Computed values

Within HISS, a complex of an O monovacancy and a substitutional Hf impurity at the In site in GaInO$_4$Zn (space group P2/m) (in the cation-ordered cell, at the In site with 6 O nearest neighbours (average bond 2.19 Å) and the O site with 3 In and 1 Zn nearest neighbours (average bond 2.12 Å), spin moment 1 μB for charge +2 and 0 μB for charge +1, with the charge-+2 state metastable) (remark: one charge is never the lowest (negative U); the pair isn't bound at some charges; one vibration describes it poorly; such values missed their lab check) is found to have a Huang–Rhys factor in charge state +2, starting from the geometry of charge state +1 of 65, an accepting-mode phonon energy ħΩ for charge state +2, along the +2/+1 configuration coordinate of 19 meV, a Huang–Rhys factor in charge state +1, starting from the geometry of charge state +2 of 49, an accepting-mode phonon energy ħΩ for charge state +1, along the +2/+1 configuration coordinate of 19 meV and a FWHM at 0 K of the luminescence from hole capture by a centre of charge +1 of 0.45 eV.
A complex of the H interstitial and a substitutional Mg impurity at the Si site in alpha-quartz O$_2$Si (space group P3$_2$21) (spin-polarized, total moment 0 μB at charge state +1 and 1 μB at charge state 0, not the lowest-energy structure but a metastable one at charge state 0) was studied in HSE06 (remark: it has rearranged away from the named sites; a lower electronic state was found; one vibration describes it poorly; such values missed their lab check), where its Huang–Rhys factor in charge state +1, starting from the geometry of charge state 0 equals 55, its accepting-mode phonon energy ħΩ for charge state +1, along the +1/0 configuration coordinate equals 48 meV, its Huang–Rhys factor in charge state 0, starting from the geometry of charge state +1 equals 330 and its accepting-mode phonon energy ħΩ for charge state 0, along the +1/0 configuration coordinate equals 14 meV.